With HSE06 (relaxed in HSE06), we obtain for H interstitial in amorphous In-Ge-O (In:Ge = 5:1) (mean over sites) (remark: a learned potential made the glass; probably too shallow; leaves out levels buried in the valence band, so may be too shallow) an E_KS(H, occupied) − E_C at charge state -1 of -1.80 eV.
With DFT (r2SCAN), we obtain for H interstitial in amorphous Sn-Zn-O (Sn:Zn = 2:1) (mean over sites) (remark: a learned potential made the glass; probably too shallow; leaves out levels buried in the valence band, so may be too shallow) an E_KS(H, occupied) − E_C at charge state -1 of -0.87 eV.
Calculations on H interstitial in amorphous In-Y-O (In:Y = 5:1) (mean over sites) with DD-PBE0 (remark: a learned potential made the glass; leaves out levels buried in the valence band, so may be too shallow) yield an E_KS(H, occupied) − E_C at charge state -1 of -2.59 eV.